DFT results

orthorhombic Ba2MgP2 (space group Cmc21), neutral vacancy on the barium sublattice (V_Ba) (9-fold site), 30-atom supercell, referenced to the pure elements
functional: MACE-MPA-0+D3(BJ) (machine-learned potential)
energy of formation: 3.73 eV

(0001)-oriented trigonal Pt7Au2 surface (space group P-31m), 20.6 Å thick layer
functional: vdW-DF-C09
remark: doubtful: it includes the strain energy of another functional's geometry
E_surf: 2.25 J m⁻²